crystal & space group & system & functional & 1D u_rms(Rb) at 298 K (r2SCAN) [Å] \\
\hline
RbK2Ag3Bi2 & R-3m & element: Rb & r2SCAN, harmonic & 0.188 \\